Al₄P₃N in Pm3̄m by RPA@r²SCAN → formation energy -0.31 eV/atom
CoAuCu in P3m1 by PBEsol+DMFT → max. long-lived d moment (PM state) 1.521 μB, highest instantaneous on-site magnetic moment of the d electrons 1.830 μB, QP mass enhancement 5.893